{"compound": "Cu2Ti3O8", "space_group": "C2/m", "method": "r2SCAN+U", "elastic shear modulus [GPa]": 67, "Young's modulus E [GPa]": 175}
{"compound": "Cu3O2", "space_group": "R-3m", "method": "DFT (r2SCAN)", "bulk modulus B [GPa]": 56}
{"compound": "CeNiCu", "space_group": "Pnma", "method": "DFT (PBEsol)", "formation energy [eV atom⁻¹]": -0.22}
{"compound": "SrLaCuTiO6", "space_group": "P2/c", "system": "(411) surface", "method": "DFT (r2SCAN)", "workfunction [eV]": 5.54}